DFT results

ZrTi3O8 (Cmmm) / HSE03 / calculated band gap 3.33 eV